Simulation summary

According to DFT-HSE06, interstitial chlorine near the interface between amorphous HfO2 and the underlying amorphous In3GaZn2O8 (0.3 Å into the amorphous In3GaZn2O8 from interface 2, bonded to 1 O + 1 Zn at charge +1, bonded to 2 Hf + 1 Zn at charge -1) (remark: one site in one model; a metastable level; the glass itself may hold the carrier; includes a wider rearrangement of the stack; not converged with the cell's size; this method missed its lab check) has a thermodynamic transition level ε(+1/0) relative to the valence band maximum of amorphous In3GaZn2O8 of 2.14 eV, a depth of the (+1/0) defect level below the conduction band edge of amorphous In3GaZn2O8 of 0.12 eV, a thermodynamic transition level ε(+1/0) relative to the valence band maximum of amorphous HfO2 of 2.12 eV and a depth of the (+1/0) defect level below the conduction band edge of amorphous HfO2 of 3.44 eV.